monoclinic SnTiHfO6 (space group P21/c, No. 14) by DFT-r2SCAN → shear modulus 84 GPa, Young's modulus of elasticity 220 GPa
Sc15Os5C19 (space group Cm) by r2SCAN+rVV10 → shear modulus 123 GPa, Young's modulus of elasticity 307 GPa
rhombohedral VTi2MgLiC2O3 (space group R3m, No. 160) by DFT-r2SCAN → shear modulus 98 GPa, Young's modulus of elasticity 248 GPa
KNaPtTe (space group Pmmn) by DFT-r2SCAN → shear modulus 10 GPa, Young's modulus of elasticity 25 GPa